r²SCAN gives an extra La atom in phosphosilicate glass with one P to eight Si (charge +1, mean over cells' lowest sites) (remark: this method missed its lab check; the glass is a bond-switching model) a nearest-neighbour distance from La of 2.16 Å.
harmonic transition-state theory on r²SCAN+rVV10//rev-vdW-DF2 gives breakdown of Ti(NH)I₃ already adsorbed on N/Ti-terminated TiN(100) into TiI₃* and NH* (remark: the same calculation in rev-vdW-DF2 missed its lab check on barriers) a log10 k_fwd (s⁻¹) at 200 °C of -15.9, a log10 k_fwd (s⁻¹) at 300 °C of -10.8, a log10 k_fwd (s⁻¹) at 400 °C of -7.2 and a log10 of the site-normalized backward rate constant in s⁻¹ at unit coverages, 300 °C of 5.2.
PBEsol (partly with r²SCAN force constants) + T-matrix and Boltzmann transport predicts that Mg on Si's site in β-Si3N4 in P63/m (charge -2, no free-carrier scattering, 1e20 defects/cm³, averaged over directions) (remark: the same calculation in r2SCAN missed its lab check on dopants that give free carriers; the defect's scattering is probably a little low; this method makes the pure crystal's conductivity far too high) has a κL (300 K, defect IFC perturbation only) of 82.9 W/(m K).
ωB97X-D3(BJ) predicts that the gas-phase ligand-exchange pathway from Ir(acac)(CO)₂ + SiH₂Cl₂ to IrCl(CO)₂ + SiH₂ClOC(CH₃)(CHC(CH₃)(O)) (acac: acetylacetonate) has a ΔSTS (298 K, 1 bar, singlet, step 1 of 2, vs. separated reactants) of -172.0 J/(mol K) and a ZPE contribution to ΔH‡ referenced to infinitely separated reactants (singlet channel, step 1 of 2) of 1.4 kJ mol⁻¹.
GGA-PBEsol gives In-substituted wurtzite AlN (16.7% cation-site substitution) ((0001) layer biaxially strained by +1%, one Al₄₀In₈N₄₈ quasirandom cell, no configurational averaging) (remark: not checked against measurements) an a-axis lattice constant of 3.211 Å and a c-axis length of 5.081 Å.
ωB97M-V//ωB97X-D3(BJ) gives the gas-phase dissociative ionization e⁻ + PhOMe → C7H7O (SMILES [CH2]Oc1ccccc1) + H⁺ + 2 e⁻ (parent molecule: anisole) a reaction threshold energy from thermochemistry at 0 K of 17.57 eV.
r²SCAN+rVV10 gives bis(ethylbenzene)molybdenum adsorbed on a full inhibitor layer of ethanol (bound by EtOH → C2H5O* + ½ H2; 5.9 per nm²) on bare Mo(110) surface (slab cell with a surface area of 1.54 nm²) (remark: not checked against measurements) a molecular adsorption energy (negative if bound) of -0.50 eV.
a mean-field microkinetic model on r²SCAN+rVV10//rev-vdW-DF2 (worse than guessing on published processes) predicts that thermal ALD of CuAl2 on Al-terminated θ-CuAl2(001) from [CuI]3, then Al(CH3)2Cl, then H2 (doses: 10 Pa for 2 s then 100 Pa for 10 s then 100 Pa for 10 s, with 5 s purges) (remark: this model missed its lab check; growth from the precursor alone may be false; saturation is unsure, as dense layers rebuild the surface; no growth of CuAl2, with solid C favoured; that may be false, as this functional puts deposition too far uphill; not yet steady; a gap in growth may be false, as a full layer can jam in the model) has a net growth per cycle (GPC) of Al at 200 °C of 0.022 atoms/nm² and a net growth per cycle (GPC) of Cu at 200 °C of 0.047 atoms/nm².
r²SCAN+rVV10//rev-vdW-DF2 gives the elementary step Co(CH₃C(O)CHC(CH₂)O)_ad → Co_ad + CH₃C(O)CHC(CH₂)O_ad on silicon-terminated CoSi₂(111) (remark: the same calculation in rev-vdW-DF2 missed its lab check; the saddle has no imaginary mode on a rigid slab; the surface itself rearranges; the barrier may be too low, as DFT didn't follow the whole path) a reaction barrier measured from the adsorbed reactant of 0.84 eV.
ωB97M-V/C-PCM//B3LYP-D4 predicts that the aqueous cleavage of the Sb-O bond of Sb(OH)2-OSb(OH)2 (a cluster model of the native oxide of a III-V compound of Sb) by HF2⁻ (associative attack at 1 molar etchant, with 3 more water molecules included explicitly) (remark: this method missed its lab check) has a Gibbs free energy of activation ΔG‡ at 25 °C for the greatest climb from the reactants or any previously reached minimum of 29.4 kJ mol⁻¹ and a log₁₀(k_TST/s⁻¹) per bond (25 °C, [etchant] = 1 M) of 7.6.
scalar-relativistic LDA predicts that the isolated neutral Sc–Hg diatomic system (lowest state found, E(AB) − E(A) − E(B)) (remark: not checked against measurements) has an interaction energy ΔE_int at 2.2 Å of 0.756 eV, an interaction energy ΔE_int at 2.4 Å of -0.015 eV, an interaction energy ΔE_int at 2.6 Å of -0.309 eV and an interaction energy ΔE_int at 2.8 Å of -0.442 eV.
r²SCAN + T-matrix and Boltzmann transport gives Sn on C's site in 4H-SiC in P63mc (4H polytype, hexagonal (h) C site, charge +1, 1 unpaired electron, no free-carrier scattering, averaged over directions) (remark: this method missed its lab check on dopants that give free carriers; the defect's scattering is probably a little low; leaves out scattering by the defect's spin or reorientation; rough, as its electronic state depends on the k-points) a defect concentration for a 10% reduction in lattice thermal conductivity at 300 K of 9.8e+17 per cm³ and a defect concentration for a 50% reduction in lattice thermal conductivity at 300 K of 2.4e+19 per cm³.